compound; system; functional; remark; van der Waals gap (distance between facing atomic planes) [Å]
2L MoSSe (SeMoS–SMoSe, AbA BcB stacking); under a normal load of 4 GPa, stacking sequence read from the bottom, uppercase = anion; rev-vdW-DF2; "not checked against measurements; sensitive to the choice of valence shells"; 2.663